{"compound": "Al_1 on clean GaAs(110)", "method": "transition-state theory on rev-vdW-DF2 with r2SCAN+rVV10's prefactor", "remark": "the same calculation in r2SCAN+rVV10 missed its lab check on barriers", "rate per path of hopping in the second easiest direction (25 °C) [s⁻¹]": 370, "rate per path of hopping in the second easiest direction (100 °C) [s⁻¹]": 39000, "rate per path of hopping in the second easiest direction (250 °C) [s⁻¹]": 8e+06, "rate per path of hopping in the second easiest direction (400 °C) [s⁻¹]": 1.5e+08}
{"compound": "a single P adatom on Mo(211)", "method": "transition-state theory on RPBE with r2SCAN+rVV10's prefactor", "remark": "the same calculation in r2SCAN+rVV10 missed its lab check on barriers", "rate per path of hopping in the second easiest direction (25 °C) [s⁻¹]": 2.7e-07, "rate per path of hopping in the second easiest direction (100 °C) [s⁻¹]": 0.0019, "rate per path of hopping in the second easiest direction (250 °C) [s⁻¹]": 45, "rate per path of hopping in the second easiest direction (400 °C) [s⁻¹]": 12000}
{"compound": "lone Ta ad-atom on W(211)", "method": "transition-state theory on RPBE with PBEsol's prefactor", "remark": "the same calculation in r2SCAN+rVV10 missed its lab check on barriers", "rate per path of hopping in the second easiest direction (25 °C) [s⁻¹]": 5.7e-39, "rate per path of hopping in the second easiest direction (100 °C) [s⁻¹]": 8.6e-29, "rate per path of hopping in the second easiest direction (250 °C) [s⁻¹]": 3.4e-17, "rate per path of hopping in the second easiest direction (400 °C) [s⁻¹]": 9.3e-11}
{"compound": "In_1 on clean NiAl(110)", "method": "transition-state theory on r2SCAN+rVV10", "remark": "this method missed its lab check on barriers; a lower route may have been missed", "rate per path of hopping in the second easiest direction (25 °C) [s⁻¹]": 450000, "rate per path of hopping in the second easiest direction (100 °C) [s⁻¹]": 8.6e+06, "rate per path of hopping in the second easiest direction (250 °C) [s⁻¹]": 2.5e+08, "rate per path of hopping in the second easiest direction (400 °C) [s⁻¹]": 1.6e+09}
{"compound": "a single Au adatom on bare wurtzite ZnO(10-10)", "method": "transition-state theory on PBEsol with r2SCAN+rVV10's prefactor", "remark": "the same calculation in r2SCAN+rVV10 missed its lab check on barriers", "rate per path of hopping in the second easiest direction (25 °C) [s⁻¹]": 1200, "rate per path of hopping in the second easiest direction (100 °C) [s⁻¹]": 98000, "rate per path of hopping in the second easiest direction (250 °C) [s⁻¹]": 1.5e+07, "rate per path of hopping in the second easiest direction (400 °C) [s⁻¹]": 2.4e+08}
{"compound": "a single W adatom on bare AlN(10-10)", "method": "transition-state theory on rev-vdW-DF2 with r2SCAN+rVV10's prefactor", "remark": "the same calculation in r2SCAN+rVV10 missed its lab check on barriers; assumes that the spin changes freely along the path", "rate per path of hopping in the second easiest direction (25 °C) [s⁻¹]": 1.3e-29, "rate per path of hopping in the second easiest direction (100 °C) [s⁻¹]": 4e-21, "rate per path of hopping in the second easiest direction (250 °C) [s⁻¹]": 1.9e-11, "rate per path of hopping in the second easiest direction (400 °C) [s⁻¹]": 4.4e-06}
{"compound": "lone Ru adatom on bare anatase TiO2(101)", "method": "transition-state theory on PBEsol", "remark": "the same calculation in r2SCAN+rVV10 missed its lab check on barriers; it lies within the top layers, so is no ordinary adatom; assumes that the spin changes freely along the path; the prefactor is assumed, and may be tenfold off", "rate per path of hopping in the second easiest direction (25 °C) [s⁻¹]": 1.2e-26, "rate per path of hopping in the second easiest direction (100 °C) [s⁻¹]": 9.2e-19, "rate per path of hopping in the second easiest direction (250 °C) [s⁻¹]": 9.5e-10, "rate per path of hopping in the second easiest direction (400 °C) [s⁻¹]": 0.00010}
{"compound": "single Ni atom adsorbed on Cu(110) at a biaxial strain of −1.5%", "method": "transition-state theory on r2SCAN+rVV10", "remark": "not checked against measurements", "rate per path of hopping in the second easiest direction (25 °C) [s⁻¹]": 2.9e-12, "rate per path of hopping in the second easiest direction (100 °C) [s⁻¹]": 2.2e-07, "rate per path of hopping in the second easiest direction (250 °C) [s⁻¹]": 0.078, "rate per path of hopping in the second easiest direction (400 °C) [s⁻¹]": 93}